Within r2SCAN+rVV10 with HSE06 band edges, the I$\bar{4}$2d copper gallium sulfide (110)/I4/mmm Rb$_{2}$CaH$_{4}$(001) heterojunction is found to have a valence band offset (CuGaS$_{2}$ relative to Rb$_{2}$CaH$_{4}$) of 0.20 eV and a conduction band offset (CuGaS$_{2}$ relative to Rb$_{2}$CaH$_{4}$) of -2.05 eV.
the P$\bar{4}$m2 CdZnTe$_{2}$(100) [zincblende (110)]/Cmcm BaPdS$_{2}$(110) heterojunction was studied in r2SCAN+rVV10 with HSE06 band edges, where its valence band offset (CdZnTe$_{2}$ relative to BaPdS$_{2}$) equals 0.50 eV and its conduction band offset (CdZnTe$_{2}$ relative to BaPdS$_{2}$) equals 0.83 eV.